* InGaZnO₄ in the amorphous phase, O atom (neighbours Zn at 1.91 Å (which has 4 O), Zn at 2.06 Å (5 O), In at 2.15 Å (5 O), In at 2.35 Å (6 O); 1.79 Å from the defect) at an O vacancy (charge +2; the missing O was bonded to 1 In, 1 Ga and 1 Zn; nearest metals In at 2.1 Å, Ga at 2.3 Å, Zn at 2.4 Å, In at 3.0 Å and In at 3.4 Å): HSE06 ΔSCF on r2SCAN geometries (remark: not checked against measurements; a learned potential made the glass; without the cell's charged background, about 0.2 eV higher per unit of positive charge) oxygen 1s core-level binding energy minus its mean value in the film without defects 0.35 eV